Computed values

Formula, Symmetry, Functional, Position of the lowest plasmon resonance [eV]
PdZr2Sb3, P-4m2, r2SCAN, 16.49
Nb5Ta6, C2/m, r2SCAN, 13.74